Cu3KRb2Cl6 (C2/m, no. 12) by DFT (r2SCAN) => mean distance from K to its 6 nearest neighbours 3.141 Å, mean distance from Rb to its 6 nearest neighbours 3.295 Å
Tl2K3RbI6 (C2, no. 5) by DFT (r2SCAN) => mean distance from K to its 6 nearest neighbours 3.550 Å, mean distance from Rb to its 6 nearest neighbours 3.638 Å